According to r2SCAN meta-GGA, BaSiO3 (space group P21/c) has a B0 of 74 GPa.
At the r2SCAN+U level, GeV2O6 (space group P4_2/mnm, no. 136) shows a total magnetic moment per atom of 0.00 Bohr magnetons per atom.